First-principles data

Q: What does ωB97M-V/SMD//B3LYP-D4 with no outer waters give for the aqueous species Ni(OH)(H2O)5⁺ (octahedrally coordinated, triplet spin state)?
A: The HOMO energy level (E_HOMO) is -9.616 eV, the ε_LUMO (orbital may be diffuse) is 0.473 eV, the Gibbs energy of solvation in a continuum solvent is -354.4 kJ mol⁻¹ and the dipole moment (origin at the center of mass) is 6.05 D.

Q: What does RPBE on r²SCAN+rVV10 geometries give for single Li atom on unsupported 1H-phase MoS2 monolayer with a Mo vacancy and three of the S atoms bonded to it also missing, cut from the upper face (remark: not checked against measurements; leaving the opening costs more)?
A: The Eb(top→bottom) through the sheet, referenced to the landing site is 0.16 eV and the bottom-to-top penetration barrier (Eb) from the as-landed adsorbed state is 0.20 eV.

Task: estimate the r²SCAN+rVV10 on rescaled r²SCAN geometries result for hydrogen trapped by the carbon vacancy in zirconium(IV) carbide [Fm-3m] (H coordinated by 6 Zr) (remark: not checked against measurements).
Answer: vacancy trapping energy of interstitial hydrogen neglecting zero-point energy (positive when trapping is favorable) 1.71 eV and trapping energy of interstitial hydrogen at the vacancy (positive if trapping is favourable, including r2SCAN zero-point energy) 1.87 eV

Q: What does PBEsol give for Mg and Nb co-doped wurtzite GaN (33.3% and 16.7% of cation sites, respectively) (σ = 0, monodomain, single SQS configuration, Ga24Mg16Nb8N48) (remark: the same calculation in r2SCAN+rVV10 missed its lab check)?
A: The piezoelectric tensor component d33 is 14.9 pm/V, the piezoelectric tensor component d31 is -5.2 pm/V, the piezoelectric tensor component d15 is -3.0 pm/V and the d33,f (clamped film, along c) is 9.55 pm/V.

Task: estimate the r²SCAN result for an In atom (neighbours O at 2.13, 2.15, 2.16 and 2.17 Å; H at 1.89 Å; nearest metal In at 3.25 Å; 1.89 Å from the defect) at an O vacancy holding two H (charge 0; as two H on metals; the missing O was bonded to 4 In; nearest metals In at 2.1 Å, In at 2.4 Å, In at 2.7 Å, In at 2.8 Å and In at 3.5 Å) in a-In2O3 (remark: such values missed their lab check, which had only other elements; a learned potential made the glass; includes a lasting rearrangement of the glass).
Answer: C_Q(¹¹⁵In) 232 MHz and EFG asymmetry parameter η 0.35

Task: estimate the optB88-vdW//rev-vdW-DF2 result for dissociation of adsorbed MoOCl2 into MoCl2* and O* on Si-terminated Mo5Si3(110) (remark: this method puts whole depositions too far uphill).
Answer: ΔE_rxn (species adsorbed separately) -0.68 eV

Q: What does PBEsol on HSE06 geometries give for a vacancy of N in wurtzite AlN [P63mc] (charge -2, spin 1/2, about Cs symmetry, nucleus: N with 4 Al at 1.87 to 2.02 Å, 2.02 Å from the atom with the most spin, mean of 2 alike) (remark: the sign means little, as η is near 1)?
A: The ¹⁴N NQCC is -0.41 MHz.

Task: estimate the B3LYP-D4/C-PCM result for the aqueous oxidation of the Ge-Ge bond of GeH(SiH3)2-GeH3 (a cluster model of SiGe) by HO2⁻ (stepwise oxidative pathway, 1 M etchant, 3 added explicit waters) (remark: this method missed its lab check; ωB97M-V's barriers for Ge and SiGe are far above those from measured etch rates).
Answer: ΔG at 25 °C from the lower to the upper of the two points defining the ωB97M-V barrier 115.3 kJ mol⁻¹